wurtzite GaN (P63mc), Ca on Ga's site next to In on Ga's site, charge 0, spin 1/2, about C1 symmetry, nucleus: Ga with 4 N at 1.93 to 1.96 Å, 1.96 Å from the atom with the most spin by HSE06 hybrid DFT (remark: the isotropic part lacks core polarization) → principal ⁶⁹Ga hyperfine value (smallest in size) -92.8 MHz, principal ⁶⁹Ga hyperfine value (middle in size) -95.5 MHz, principal ⁶⁹Ga hyperfine value (largest in size) -97.7 MHz
beta-Ga2O3 (C2/m), Al-Mg pair (Al_Ga–Mg_Ga), charge 0, spin 1/2, on the Ga site with 6 O at a mean 2.00 Å and the Ga site with 6 O at a mean 2.00 Å, about C1 symmetry, nucleus: Ga with 4 O at 1.81 to 1.86 Å, 3.23 Å from the atom with the most spin by HSE06 hybrid DFT (remark: the isotropic part lacks core polarization) → principal ⁶⁹Ga hyperfine value (smallest in size) -5.59 MHz, principal ⁶⁹Ga hyperfine value (middle in size) -6.99 MHz, principal ⁶⁹Ga hyperfine value (largest in size) -7.45 MHz